bare monoclinic-phase ZrO<sub>2</sub> (-111) substrate, surface Zr atom (bonded to 6 O, and to I of the adsorbate; 1.3 Å below the adsorbate-free surface's top heavy atom) beside reacted HI (split into I (on Zr) and H (on O)), surface concentration Γ = 0.75 nm⁻² by r2SCAN+rVV10 (remark: other products may be lower) => shortest Zr–O bond length 2.06 Å, longest Zr–O bond length 2.23 Å, zirconium–iodine bond distance to the adsorbate 3.00 Å